[HSE06 hybrid DFT] La3Bi5O12 (space group I-43m): volume = 18.3 Å³ per atom
[the study of a defect (r²SCAN, against HSE06's band edges, with one trapped carrier's self-interaction removed)] InLa3O6 (space group Cmc21), interstitial sodium atom: defect's formation energy in mid-gap, under the growth that favours it = 0.80 eV, interstitial's formation energy in mid-gap, from its element = -0.34 eV
[r2SCAN meta-GGA] ReGe2 (space group Pnma): density = 11.91 g/cm³, energy above competing phases = 156 meV/atom, cohesive energy = 4.89 eV/atom, states at Fermi level = 0.37 per eV per atom
[r²SCAN+rVV10] Ho2O2Se (space group P-3m1): shear modulus = 73 GPa, Young's modulus = 185 GPa
[r2SCAN meta-GGA] Hf4C3As (space group P63/mmc), (0001) face: work function = 5.61 eV
[r2SCAN meta-GGA] Pd4GaSi (space group Pnma), (102) surface: surface energy = 1.51 J/m²
[r2SCAN meta-GGA] Hf3InN (space group Cmcm), (130) surface: work function = 3.93 eV
[vdW-DF3-opt2] ScBiSe3 (space group R3m): volume = 26.1 Å³ per atom
[r2SCAN meta-GGA] tetragonal InTlTe2: energy of formation = -0.49 eV per atom
[r²SCAN+rVV10] half-Heusler BiCoHf: net moment = 0.00 μB per atom
[HSE06 hybrid DFT] In4SnSe8 (space group R3m): calculated band gap = 0.46 eV
[r2SCAN meta-GGA] CaV2O6 (space group C2/m), neutral O vacancy, O-rich: defect formation energy = 4.14 eV
[r²SCAN+U] MgW2O6 (space group Pmn21), (210) surface: adsorption energy of H on an anion = -0.39 eV
[r2SCAN meta-GGA] HgAgSe (space group C2/m), (201) face: surface energy = 0.17 J/m²
[RPBE] Pd13Mo3 (space group Amm2), (111) face: adsorption energy of whole H2 in RPBE = -0.28 eV
[the study of a defect (r²SCAN, against HSE06's band edges, with one trapped carrier's self-interaction removed)] alpha-Si3N4 (space group P31c), Al on Si's site: defect's formation energy in mid-gap, under the growth that favours it = 0.02 eV
[HSE06 hybrid DFT] Mg3BN3 (space group P63/mmc): least vertical distance from the electrons' band to the next, near its edge, in HSE06, up to 5 eV = 0.32 eV
[r2SCAN meta-GGA] AlMgSc3 (space group Cmcm): energy of formation = -0.23 eV per atom
[the study of doping limits (r²SCAN+rVV10, against HSE06's band edges)] AlMg2CuTe4 (space group Pmn21): n-type doping limit below the conduction-band bottom = 1.301 eV, p-type doping limit above the valence-band top = 0.56 eV
[r²SCAN+rVV10] Ag2GeS3 (space group Cmc21): density = 4.85 g/cm³, energy above competing phases = 13 meV/atom, cohesive energy = 3.54 eV/atom [experiment: density = 4.82 g/cm³ (orthorhombic, experimental)]
[r2SCAN meta-GGA] TiHf2N2 (space group R-3m): bulk modulus = 214 GPa
[r²SCAN+U+rVV10] LiMo2O4 (space group Imma): volume = 11.7 Å³ per atom
[a learned potential (on structures that it relaxed and DFT didn't)] calcite CaCO3 (space group R-3c), ion: H, by: interstitial, directions: 1: migration barrier for interstitial H along the easiest path, by a learned potential = 0.588 eV
[r²SCANh] CdMg16Sr7P16 (space group Cm), ISPIN = 1: calculated band gap = 1.89 eV
[r2SCAN meta-GGA] RbInTe2 (space group I-42d): energy of formation = -0.86 eV per atom
[r2SCAN meta-GGA] Pd5Mn3 (space group Cmmm): volume = 14.8 Å³ per atom
[r2SCAN meta-GGA] Zr11CeO24 (space group Cm): volume = 11.5 Å³ per atom
[r2SCAN meta-GGA] Sc3MoO6 (space group R-3), (0001) surface (remark: may be polar): surface energy = 1.57 J/m²
[r2SCAN meta-GGA] Mg2SnSiN4 (space group I-42m): shear modulus = 87 GPa, Young's modulus = 221 GPa
[r2SCAN meta-GGA] PdHf (space group Cmcm), (001) face: work function = 4.11 eV
[r2SCAN meta-GGA] AuLa3O (space group Pnma), (301) face: surface energy = 0.95 J/m²
[r2SCAN meta-GGA] HfEr3N4 (space group Cmmm): energy of formation = -2.08 eV per atom